α-quartz SiO2 [P3221], Ga on Si's site next to interstitial Cu, in its lowest form at each charge by r2SCAN (remark: the supercell may bias an open shell's anisotropy; not checked against measurements) -> strain derivative of the defect formation energy, dE_f/dε, for biaxial tension in the (001) plane, q = +1, EF at the VBM -91 meV/%, minimum ∂E_form/∂ε over orientations, uniaxial tension along [100] with lateral relaxation, charge state +1, Fermi level at Ev -84 meV/%, maximum strain derivative of the defect formation energy over orientations, uniaxial tension along [100], charge state +1, Fermi level at the VBM -13 meV/%
TiSi [Pnma], La migration by the vacancy mechanism, on Si's site, paired with a vacancy of Si, axes b < c < a by r2SCAN (remark: this method missed its lab check) -> extrinsic diffusion activation energy (fixed vacancy concentration) 0.76 eV
Si(111) slab with Br surface coverage of 2.6 atoms per square nanometre, built from the bare (2×2) surface with adatoms and rest atoms, reaction HBr(g) → Br(surface) + 1/2 H2(g), surface area of 1.53 nm² per cell by HSE06//r2SCAN+rVV10 (remark: r2SCAN+rVV10 missed its lab check on metals) -> coverage-averaged reaction energy, 0 → this coverage -1.77 eV
bare Ge(100), with buckled dimers (p(2×2)), band of the antisymmetric deformation of CH3 bonded to Si (mixed with the umbrella of CH3 bonded to N; 6 modes per cell) at the reacting site after the step SiMe3(NMe2) → SiMe3* + NMe2*, 1.3 nm² cell by PBEsol (remark: not checked against measurements; the product may have lower forms) -> IR intensity per cell from the dynamic dipole normal to the surface 2.4 km/mol
TaN [P6̄m2], vacancy-assisted Be migration, Ta-site substitutional–vacancy pair, vacancy also on the Ta site by r2SCAN (remark: not checked against measurements; a structure wasn't relaxed in its final electronic state; activation energies built on it missed their lab check) -> migration energy along [001] 3.16 eV, upper bound on the barrier to 3D long-range migration, Em 3.38 eV, peak energy of the highest impurity–vacancy exchange step, measured from the most strongly bound impurity–vacancy pair 3.16 eV
wurtzite GaN with Zn on 8.33% of the cation sites and Zr on 8.33% of the cation sites, (0001) film at -2% biaxial strain, one quasi-random Ga40Zn4Zr4N48 cell, lowest unconstrained path found for polarization reversal in 48 formula units by r2SCAN+rVV10 (remark: not checked against measurements) -> energy barrier for polarization reversal 114.9 meV per formula unit
bilayer of HfSSe (S-Hf-Se from the bottom) on GaSe sliding from AbbA BaC to AbbA CbA stacking, stacking listed bottom to top, anions in uppercase, layers strained to a common in-plane lattice constant by r2SCAN+rVV10 (remark: not checked against measurements; the shear stress is rough) -> peak interlayer shear stress (out of AbbA CbA stacking) 326 MPa
an O vacancy with added H and OH near the interface of GeO2 on Ge(001), 0.4 Å into the amorphous GeO2 from interface 1 by TASK (remark: one site in one model; one charge is only metastable; a lower structure may be missing; the same calculation in HSE06 missed its lab check) -> Fermi energy relative to the Ge VBM at which charge states +2 and +1 are equally stable 0.90 eV, Fermi energy relative to the Ge VBM at which charge states +2 and 0 are equally stable -0.39 eV, Fermi energy relative to the Ge VBM at which charge states +1 and 0 are equally stable -1.67 eV
Mo [Im3̄m], I in an interstitial position, energetically most favorable site, I–Mo coordination number 9, host Mo moved off regular sites, I supplied by HI releasing H₂ by RPBE on rescaled r2SCAN geometries (remark: not checked against measurements; the small cell strains the interstitial, raising its energy) -> heat of solution without zero-point correction 10.69 eV, solution energy with zero-point vibrational energy (ZPVE) evaluated at the r2SCAN level 10.72 eV
orthorhombic Hf0.5Zr0.5O2(100) on amorphous SiO2, O vacancy with added 2 H (charge +2; at the interface; nearest its centre are H at 1.2 Å, O at 1.9 Å and H at 2.1 Å) in a stack by PBEsol on HSE06 geometries (remark: atoms' shifts narrowly missed their lab check; one small model of the interface; the alloy is an ordered stand-in) -> defect-induced initial-state O 1s core-level shift for one atom 2.6 Å from the defect center 0.61 eV, defect-induced initial-state O 1s core-level shift for one atom 2.7 Å from the defect center 0.26 eV, defect-induced initial-state Hf 4f core-level shift for one atom 2.8 Å from the defect center 0.60 eV, defect-induced initial-state O 1s core-level shift for one atom 2.9 Å from the defect center 0.59 eV, defect-induced initial-state Si 2p core-level shift for one atom 3.0 Å from the defect center 0.61 eV, defect-induced initial-state Hf 4f core-level shift for one atom 3.0 Å from the defect center 0.40 eV
bare Cu(111), band of the symmetric Mo-Cl stretch of Cl bonded to Cu and Mo (one mode per cell) at the reacting site after the step MoO2Cl2 → MoOCl2* + O*, 0.9 nm² cell by PBEsol (remark: not checked against measurements; the product may have lower forms) -> IR intensity per cell from the dynamic dipole normal to the surface 4.4 km/mol
diamond (C), Nb at a substitutional site, spin magnetic moments of 1 and 2 μB in charge states 0 and -1, respectively by r2SCAN (remark: such values missed their lab check) -> Franck–Condon shift dFC in charge state 0, from the geometry of charge state -1 0.05 eV, S (q = 0, from the q = -1 geometry) 0.65, effective phonon energy ħΩ in charge state 0, along the 0/-1 configuration coordinate 70 meV, Franck–Condon shift dFC in charge state -1, from the geometry of charge state 0 0.05 eV, S (q = -1, from the q = 0 geometry) 0.69, effective phonon energy ħΩ in charge state -1, along the 0/-1 configuration coordinate 75 meV
zinc blende GaAs [F4̄3m], Ga on the As site next to a substitutional Si impurity at the As site, charge +1, spin 1, about Cs symmetry, nucleus: As with 4 Ga at 2.43 to 2.47 Å, 4.11 Å from the atom with the most spin, mean of 2 alike by HSE06 (remark: the ground state is unsure; the isotropic part lacks core polarization; in a test radical the isotropic part was over 25% off the all-electron value) -> ⁷⁵As isotropic hfcc 9.48 MHz, ⁷⁵As anisotropic hyperfine constant b (A∥ = a + 2b) 9.81 MHz
amorphous In-Ga-Zn oxide (In:Ga:Zn = 3:1:1), O atom (bonded to 1 In and 2 Zn at 1.91 to 2.09 Å), defect-free, quenched sample 8 by r2SCAN with semicore states (remark: such values missed their lab check; a learned potential made the glass) -> nuclear quadrupole coupling constant C_Q of ¹⁷O 4.86 MHz
amorphous CaMgSi2O6, reaction Ca-O + H2 → Ca-H + H-O of one molecule with one Ca-O bond, at one 2.24 Å bond picked for a low transition state, with the attacked Ca bonded to 5 O, and the leaving O to 1 Si, 1 Mg and 1 Ca at angles of 99° and 107° to the bond by rev-vdW-DF2 on r2SCAN+rVV10 geometries (remark: barely checked against measurements; a learned potential made the glass; other bonds change too; probably about 0.2 eV too low, to judge by coupled cluster on molecules; the search is unsure in glasses with a metal; the attacked bond doesn't fully break) -> relative TS energy ΔETS (w.r.t. the gas-phase reactant and guest-free glass) 1.24 eV, activation energy Ea from the lowest-energy pre-reaction state at the bond 1.18 eV
hexagonal La₂O₃, substitutional Ge impurity at the La site next to a vacancy on the O sublattice, charge +1, on the O site with 4 La at 2.37 to 2.45 Å, atom: O with 1 Ge at 1.92 Å and 3 La at 2.37 to 2.41 Å, 1.9 Å from the defect by HSE06 ΔSCF on r2SCAN geometries (remark: such values missed their lab check) -> O 1s BE shift referenced to the same crystallographic site in the pristine host 0.72 eV, O 1s core-level shift with respect to the site-averaged pristine bulk value 0.85 eV
baddeleyite (ZrO₂), substitutional F impurity at the O site next to a substitutional La impurity at the Zr site, charge state 0, at the O site coordinated by 3 Zr at 2.05–2.16 Å by r2SCAN (remark: such values missed their lab check) -> O 1s binding energy shift relative to defect-free bulk in the initial-state approximation (single atom 3.3 Å from the defect centre) -0.25 eV, O 1s binding energy shift relative to defect-free bulk in the initial-state approximation (single atom 3.5 Å from the defect centre) -0.15 eV, O 1s binding energy shift relative to defect-free bulk in the initial-state approximation (single atom 3.6 Å from the defect centre) 0.06 eV, initial-state contribution to the O 1s XPS binding-energy shift from the pristine crystal, averaged over 2 atoms 3.7 Å from the defect centre 0.02 eV, O 1s binding energy shift relative to defect-free bulk in the initial-state approximation (single atom 3.8 Å from the defect centre) 0.08 eV, O 1s binding energy shift relative to defect-free bulk in the initial-state approximation (single atom 4.7 Å from the defect centre) 0.19 eV
Ta_Sn-doped Zn₂SnO₄ (P₄₁₂₂) at 25% site fraction, 3.1×10²¹ Ta/cm³, neutral dopants in a periodic supercell, undoped r2SCAN lattice parameters by r2SCAN (remark: not checked against measurements) -> Δ(EF − E_CBM) on switching on spin-orbit coupling for the pristine host in the rigid-band approximation (RBA) at the same n-type carrier density -0.001 eV
reaction SiH₂I₂* → SiH₂I* + I* on Si-terminated CoSi₂(111) precovered with 3.4 acac per nm², 1.49 nm² cell, acac: acetylacetonate by harmonic transition-state theory on RPBE//rev-vdW-DF2 (remark: the surface itself rearranges; the layer rearranges into a lower form than its reference; the layer has a lower arrangement that the search missed; counts from the reactant's rearranged layer; the top may be too high, as its layer is in a higher form than the reactant's; the barrier may be too low, as DFT didn't follow the whole path; a lower path may have been missed; the reactant is unbound in this method, so this means little) -> log10(k1/s⁻¹), forward step, T = 200 °C -17.1, log10(k1/s⁻¹), forward step, T = 300 °C -12.0, log10(k1/s⁻¹), forward step, T = 400 °C -8.5
oxygen vacancy (V_O) in amorphous gallium zinc oxide with Ga:Zn = 1:5, 150-atom supercell, sample 7 by HSE06 + transition-state theory with r2SCAN prefactors (remark: a learned potential made the glass; not checked against measurements; corrected for the glass's own relaxation) -> log10 diffusion coefficient (cm²/s) of the defect with charge +2 at T = 100 °C -22.5, log10 diffusion coefficient (cm²/s) of the defect with charge +2 at T = 200 °C -18.1, log10 diffusion coefficient (cm²/s) of the defect with charge +2 at T = 300 °C -15.2, log10 diffusion coefficient (cm²/s) of the defect with charge +2 at T = 400 °C -13.1
3C-SiC [F-43m], Pt on Si's site, net spin 2 μB at charge 0 and 3 μB at charge -1 by HISS (remark: the spin is unsure; such values missed their lab check) -> vertical optical emission energy, conduction band to defect, charge 0 before capture 0.46 eV, vertical excitation energy from the defect level to the CBM, initial charge state -1 1.10 eV, vertical transition energy for radiative hole capture, initial charge state -1 1.66 eV, vertical absorption energy for exciting a valence band electron to the defect at charge 0 2.30 eV
the reaction RhCl3* + H* → RhCl2* + HCl* on Rh(111) precovered with 11.9 H per nm², 1.01 nm² cell by harmonic transition-state theory on r2SCAN+rVV10//rev-vdW-DF2 (remark: the same calculation in rev-vdW-DF2 missed its lab check on clean surfaces' barriers; the barrier may be too high, as the path starts above the reactants' lowest state; the barrier may be too low, as DFT didn't follow the whole path; DFT didn't follow the whole path; the slab's lower magnetic state isn't used; may be too fast, as any rise to the separated fragments isn't counted) -> log10 of the forward rate coefficient in s⁻¹ per surface site at 200 °C, for unit coverages of the reactants -4.3, log10 of the forward rate coefficient in s⁻¹ per surface site at 300 °C, for unit coverages of the reactants -1.2, log10 of the forward rate coefficient in s⁻¹ per surface site at 400 °C, for unit coverages of the reactants 1.0
Sb at the Cu(111)/Ta₂N(0001) coincidence interface (trigonal Ta₂N, Ta-terminated), one impurity atom per 0.72 nm², near-coincidence match of 13:9 surface cells, in-plane rotation 13.9°, misfit accommodated by straining Ta₂N -1.2% and -1.2% by PBEsol (remark: the same calculation in r2SCAN missed its lab check; an idealized interface, with no sites tried inside the Ta2N; the conductor would break within itself first) -> ΔW_sep per solute atom (Rice-Wang), solute on the Ta₂N fracture surface, negative for embrittlement -2.33 eV
SiH₂I adsorbed on Ru/Si-terminated CsCl-type RuSi(110) precovered with 14.4 Si per nm², in-plane cell area 0.97 nm² by optB88-vdW//rev-vdW-DF2 (remark: the same calculation in rev-vdW-DF2 missed its lab check on clean surfaces; the surface itself rearranges) -> ΔEf (vs. SiH₄(g), HI(g), H₂(g)) -1.45 eV, weakening of adsorption relative to the clean surface (positive if weaker) 0.81 eV
zero-bias MIM junction of FE HfO₂(001) (Pca2_1) with Cr(110) on both sides, 8-cation-plane film, bcc Cr lattice-matched to the film, atomically abrupt single-domain model, cubic fluorite (Fm-3m) reference for P, planes indexed from the interface P is directed away from by r2SCAN+rVV10 (remark: not checked against measurements; the electrode is strained by up to 5.4%) -> local cation–anion polar displacement normal to the interface at cation plane 2 0.28 Å, local cation–anion polar displacement normal to the interface at cation plane 3 0.29 Å, local cation–anion polar displacement normal to the interface at cation plane 4 0.29 Å, local cation–anion polar displacement normal to the interface at cation plane 5 0.30 Å, local cation–anion polar displacement normal to the interface at cation plane 6 0.30 Å, local cation–anion polar displacement normal to the interface at cation plane 7 0.30 Å
amorphous ZrO₂ sandwiched between TiN(001) electrodes with 5.2 additional O atoms/nm², F on O's site (1.9 Å into the amorphous ZrO2 from the electrode's outer plane; nearest its centre are F at 0.0 Å, Ti at 2.1 Å and Zr at 2.2 Å) in a stack by PBEsol on r2SCAN geometries (remark: atoms' shifts narrowly missed their lab check; one small model of the interface) -> defect-induced initial-state Ti 2p core-level shift for one atom 2.1 Å from the defect center -0.19 eV, defect-induced initial-state Zr 3d core-level shift for one atom 2.2 Å from the defect center 0.26 eV, defect-induced initial-state Zr 3d core-level shift for one atom 2.3 Å from the defect center 0.14 eV, defect-induced initial-state O 1s core-level shift for one atom 2.6 Å from the defect center 0.05 eV, defect-induced initial-state O 1s core-level shift for one atom 2.7 Å from the defect center 0.04 eV, defect-induced initial-state O 1s core-level shift for one atom 2.8 Å from the defect center 0.09 eV
V_O with added H near the a-HfO₂/a-Al₂O₃ interface, at a depth of 5.0 Å in amorphous Al₂O₃ from interface 1 by r2SCAN (remark: one site in one model; the defect moves or rebonds away from this site; an unsure charge correction; a lower structure may be missing; the passivant doesn't stay bonded at the defect; not checked against measurements) -> energy gain on capture of a free H atom (positive if bound) without change of the charge state +2 -0.58 eV
aqueous conversion of [Zr(C5H8NO4)(OH)3(H2O)] (distorted octahedral, singlet, ligand bound by 2 carboxyl O, protonated at amine N) to [Zr(C5H7NO4)(OH)2(H2O)2] (pentagonal bipyramidal, singlet, ligand bound by 1 amine N and 2 carboxyl O), balanced by liquid water; ligand, in any protonation state: L-glutamate by r2SCAN-D4/SMD//B3LYP-D4 with no outer waters (remark: not checked against measurements) -> standard free energy change ΔG° at 25 °C 13.7 kJ/mol
zinc blende BAs, substitutional Ba impurity at the B site by DD-RSH-CAM -> r_min(Ba–As), charge state q = +1 2.57 Å, barium displacement from the lattice site in the +1 charge state 0.94 Å, r_min(Ba–As), charge state q = 0 2.62 Å, barium displacement from the lattice site in the 0 charge state 0.94 Å, r_min(Ba–As), charge state q = -1 2.68 Å, barium displacement from the lattice site in the -1 charge state 0.93 Å
clean (101̄0)-oriented AlN surface, Al atom (in C4H10Al; bonded to 2 C, and to 2 N of the surface) of reacted AlEt3 (split into C4H10Al (on Al and N) and C2H5 (on Al)), θ = 1.08 nm⁻² by r2SCAN ΔSCF on r2SCAN+rVV10 geometries (remark: not checked against measurements; other products may be lower) -> ΔEB(Al 2p3/2) vs. gas-phase Al(C2H5)3 (Al bonded to 3 C) -0.44 eV, initial-state part of the Al 2p3/2 shift (relative to Al bonded to 3 C in gaseous AlEt3) 1.10 eV, final-state (screening) part of the Al 2p3/2 shift (relative to Al bonded to 3 C in gaseous AlEt3) -1.54 eV
rutile SnO₂, substitutional Zn impurity at the Sn site, spin magnetic moments of 2 and 1 μB in charge states 0 and -1, respectively by HSE06 (remark: the same atoms are lower as another defect; the carrier changes its orbital on the way; such barriers missed their lab check, and real ones can be far lower) -> Marcus barrier for conduction-band electron capture by the 0 charge state 0.13 eV, hole capture barrier from Marcus theory (initial charge state -1) 0.00 eV
the reaction Cu(acac)2* → Cu(acac)* + acac* on Al-terminated θ-CuAl2(001) precovered with 5.5 C2H5 per nm², 1.83 nm² cell, acac: acetylacetonate by harmonic transition-state theory on r2SCAN+rVV10//rev-vdW-DF2 (remark: the same calculation in rev-vdW-DF2 missed its lab check on clean surfaces' barriers; the surface itself rearranges; the layer rearranges into a higher form than its reference, and a lower one may exist; an adsorbed state may be short-lived; it may split as it lands; may be too fast, as any rise to the separated fragments isn't counted) -> log10(k1/s⁻¹), forward step, T = 300 °C 9.0, log10(k1/s⁻¹), forward step, T = 400 °C 9.7